First-principles data

compound, symmetry, case, method, remark, result
Ag2In, Pnma, -, r2SCAN+D4, -, ΔEf -0.04 eV atom⁻¹
NbIr5, P2/m, -, BEEF-vdW, -, calculated electronic band gap 0.00 eV
Na3LiWO5, P-1, "neutral O vacancy (site 4 of 5), supercell size: 40 atoms", r2SCAN meta-GGA, -, calculated largest Eg near the Fermi energy 2.520 eV; calculated HOMO-LUMO gap 1.414 eV
WNi2, P6/mmm, -, DFT (PBEsol), -, elastic constant C13 142.2 GPa; elastic constant C33 579.3 GPa; elastic constant C44 72.98 GPa; Voigt-Reuss-Hill Poisson ratio ν_VRH 0.325; polycrystalline P-wave velocity 5.555 km s⁻¹; polycrystalline shear wave velocity 2.832 km s⁻¹
SrPdAuSn2, P4/nmm, -, r2SCAN meta-GGA, -, ΔEf -0.67 eV atom⁻¹
Bi3Se4, R-3m, "Bi-site Ca (site 2 of 2), 1/12 substitution", BEEF-vdW, doubtful: it includes the strain energy of another functional's geometry, energy of substitution -3.58 eV
Ru2NiAl3, P4/mmm, -, HSE06 hybrid DFT, -, calculated electronic band gap 0.00 eV
Sc2In2GaN5, Immm, "(010) surface, 9.1 Å film", r2SCAN+rVV10, -, calculated lowest direct band-gap energy E_dir 1.322 eV
wurtz-kesterite Li2ZnGeSe4, -, "Se-site Br (site 3 of 4), 1/16 substitution", DD-PBE0, -, calculated HOMO-LUMO gap 1.369 eV; net magnetic moment of the simulation cell (spin only) 1 μ_B; largest local spin magnetic moment μ_spin 0.237 μ_B
Lu2Zr2O7 pyrochlore, -, -, DFT (PBEsol), -, me* 0.54 m0
Rh14CuAl, P4/mmm, -, N12, -, electronic DOS in a window of about ±0.4 eV centered on the Fermi energy 1.356 states/eV per atom
Mg2SnGeO6, C2/m, -, vdW-DF2, -, average volume per atom 10.9 A^3/atom
tungsten, -, "substitutional Gd, 1/32 substitution", HSE03, -, spin polarization P close to the Fermi level -1.27 %; net magnetic moment of the simulation cell (spin only) 7.049 μ_B; largest local spin magnetic moment μ_spin 7.091 μ_B
Co3Ni2Ag(11-20) surface, P-6m2, thickness t = 6.4 Å, DFT (PBEsol), -, surface energy σ 2.15 J m⁻²
Y5Rh2Pt, Fmmm, -, r2SCAN+SOC, -, electronic DOS in a window of about ±0.4 eV centered on the Fermi energy 0.767 states/eV per atom
hP16-WB3, P63/mmc, "N substituting for B, 1 in 36", r2SCAN meta-GGA, -, length of lattice vector a 5.156 Å; cell length c 6.359 Å; ⟨d⟩ from the doped site to its 3 NNs 1.625 Å; ΔV/V (per-atom volumes) -0.060 %
In4Ga3As2Sb5, P1, "neutral As vacancy (next to 4 Ga and 2 In), supercell size: 28 atoms", GAM, -, electronic DOS in a window of about ±0.4 eV centered on the Fermi energy 0.454 states/eV per atom
Mg2La3Ga9, C2/m, "neutral La-on-Ga antisite (12-fold site), 28-atom cell", r2SCAN meta-GGA, -, electronic DOS in a window of about ±0.4 eV centered on the Fermi energy 0.419 states/eV per atom
GdPd2Si3, P6/mmm, -, PET-OMat-S (machine-learned potential), -, average volume per atom 16.7 A^3/atom
La2ScPt3Si4, P-4m2, "neutral La vacancy, 30-atom cell, μi = μi(pure element)", DFT (PBEsol), -, formation energy E_f 4.92 eV
SrRhCoSi2, I-4m2, -, DFT (PBEsol), -, electronic DOS in a window of about ±0.4 eV centered on the Fermi energy 0.449 states/eV per atom
MgZnC2N4, I2_12_12_1, -, DFT (PBEsol), -, ΔH_mix relative to ZnCN2 (I-42d) and MgCN2 (I-42d) 0.754 meV atom⁻¹
Mn3B4(100) surface, Immm, thickness t = 7.3 Å, DFT (PBEsol), -, electronic DOS in a window of about ±0.2 eV centered on the Fermi energy 0.660 states/eV per atom; spin polarization P close to the Fermi level -4.21 %; largest local spin magnetic moment μ_spin 2.917 μ_B
Zr2AuC, P6_3/mmc, "C-site Si, 1/8 substitution", DFT (PBEsol), -, energy of substitution 1.96 eV